hydroxylated α-cristobalite SiO2(101) (single silanols, 4.9 OH/nm²), band of the Si-O stretch of OH bonded to Si (mixed with the motion of the slab's own bonds; bend of OH bonded to Si; the lower in wavenumber of 2 such; 2 modes per cell) at the reacting site after the step Mg-O-H* + HfCl4 → Mg-O-HfCl3* + HCl (earlier: MgCp2 binds at O-H and loses Cp as CpH, then H2O replaces the grafted group's Cp with OH, releasing CpH), 1.6 nm² surface cell; rev-vdW-DF2 (remark: such values missed their lab check in r2SCAN+rVV10; the product may have lower forms); harmonic wavenumber (intensity-weighted mean) 902 cm-1
hydroxylated α-Al2O3(0001) with a bridging OH density of 15.3 nm⁻², band of the antisymmetric Hf-O stretch of O bonded to two Al and Hf (mixed with the skeletal bend at Al bonded to six O; one mode per cell) at the reacting site before the step O-H* + (O)2HfCl2* → (O)3HfCl* + HCl (earlier: HfCl4 binds at O-H and loses Cl as HCl, then the grafted group loses Cl as HCl to another O-H), 1.4 nm² surface cell; r2SCAN+rVV10 (remark: such values missed their lab check in r2SCAN+rVV10; less sure, as it couples to atoms that were held); harmonic wavenumber 777 cm-1; harmonic wavenumber with D in place of H 782 cm-1
a-InGaZnO4 surface at a coverage of 6.9 OH/nm², band of the wag of SiH2 bonded to N and O (mixed with the scissor of SiH2 bonded to N and O; one mode per cell) at the reacting site before the step O-SiH2(NEt2)* + H2O → O-SiH2(OH)* + HNEt2 (earlier: SiH2(NEt2)2 binds at O-H and loses NEt2 as HNEt2), 1.2 nm² surface cell; rev-vdW-DF2 (remark: such values missed their lab check in r2SCAN+rVV10; one small patch, and a learned potential made the glass); harmonic wavenumber 925 cm-1
Hf1 O2 [#29], Si_{Hf}, charge -1, C1 symmetry, local vibrational mode: the only one, mainly a stretch of O-Si; HSE06 at r2SCAN's lattice (remark: its lab check passed, but had no case like this; may lie within the host's longitudinal optical band); harmonic wavenumber 838 cm-1
clean Si(111) 2×2 adatom reconstruction, band of the bend of SiH bonded to three Si (2 modes per cell) at the reacting site after the step AsH3(g) → AsH2* + H* (at an adatom and the nearest rest atom (bare Si and bare Si)), 1.5 nm² surface cell; r2SCAN+rVV10 (remark: the product may have lower forms); harmonic wavenumber (intensity-weighted mean) 628 cm-1; harmonic wavenumber with D in place of H 468 cm-1
β-Si3N4(0001) with 6.0 NH2/nm² and 6.0 NH/nm², band of the symmetric N-H stretch of weakly hydrogen-bonded NH2 bonded to Hf and Si (2 modes per cell) at the reacting site after the step N-H* + N-Hf(NH2)3* → (N)2Hf(NH2)2* + NH3 (earlier: HfCl4 binds at N-H and loses Cl as HCl, then NH3 replaces the grafted group's Cl with NH2, releasing HCl (three times)), 1.5 nm² surface cell; r2SCAN+rVV10 (remark: such values missed their lab check in r2SCAN+rVV10; the product may have lower forms); harmonic wavenumber (intensity-weighted mean) 3427 cm-1; harmonic wavenumber with D in place of H 2481 cm-1
bare Mo(110), band of the up-and-down vibration of H bonded to three Mo (mixed with the in-plane vibration of H bonded to three Mo; one mode per cell) at the reacting site before the step C5H5* + H* → CpH (earlier: CpH dissociates at a bond to H), 1.1 nm² cell; GGA-PBEsol (remark: such values missed their lab check in r2SCAN+rVV10); harmonic wavenumber 1150 cm-1
wurtzite GaN [P63mc], P on N's site next to interstitial F, charge +3, C1 symmetry, local vibrational mode: the 5th highest of 5, in a phonon gap; r²SCAN (remark: its lab check passed, but had no case like this; the structure may be metastable in r2SCAN); harmonic wavenumber 365 cm-1
(0001)-oriented hexagonal La2O3 with a hydroxylated surface (OH coverage: 10.0 nm⁻²), band of the Hf-O stretch of OH bonded to Hf and La (one mode per cell) at the reacting site after the step O-HfCl3* + H2O → O-HfCl2(OH)* + HCl (earlier: HfCl4 binds at O-H and loses Cl as HCl), 1.2 nm² surface cell; r2SCAN+rVV10 (remark: such values missed their lab check in r2SCAN+rVV10; one of several forms of this termination; the product may have lower forms; less sure, as it couples to atoms that were held); harmonic wavenumber 513 cm-1; harmonic wavenumber with D in place of H 516 cm-1
Ir(111)-(2×2)-O (fcc hollow, 1/4 ML), band of the C-H stretch of CH bonded to two C and Ru (the higher in wavenumber of 2 such; 7 modes per cell) at the reacting site after the step Ru(EtCp)2 → C14H17Ru* + H* (Ru(EtCp)2 dissociates at a C-H bond of an ethyl's CH3), 1.0 nm² surface cell; rev-vdW-DF2 (remark: such values missed their lab check in r2SCAN+rVV10; the product may have lower forms); harmonic wavenumber (intensity-weighted mean) 3136 cm-1
pristine Ru(0001), band of the C-C stretch of CH bonded to two C and Ru (mixed with the bend of CH bonded to two C and Ru; the 4th highest in wavenumber of 4 such; one mode per cell) at the reacting site after the step C5H5* → C5H4* + H* (earlier: Cp is adsorbed alone), 1.0 nm² surface cell; rev-vdW-DF2 (remark: such values missed their lab check in r2SCAN+rVV10; the product may have lower forms); harmonic wavenumber 924 cm-1
bixbyite In2O3 [#206], Si_{In}–Mo_{In} center, charge +2, C1 symmetry, local vibrational mode: the 2nd highest of 4 found about its light atoms; HSE06 at r2SCAN's lattice (remark: its lab check passed, but had no case like this); harmonic wavenumber 767 cm-1